Simulation summary

Task: estimate the r2SCAN on r2SCAN+rVV10 geometries result for a surface Zr atom (bonded to 6 O, and to F of the adsorbate; 1.3 Å below the adsorbate-free surface's top heavy atom; one of 2 alike) beside reacted SiF4 (split into F3Si (on O and Zr) and F (on Zr)) on clean (-111) face of ZrO2 in the monoclinic phase (surface coverage 0.75 nm⁻²) (remark: other products may be lower).
Answer: Bader charge on Zr in the ground state 2.67 e, Bader charge on Zr in the core-hole state, including the charge of the hole 2.73 e and full span of initial-state Zr 3d5/2 XPS shifts within the set of like atoms (highest − lowest) 0.19 eV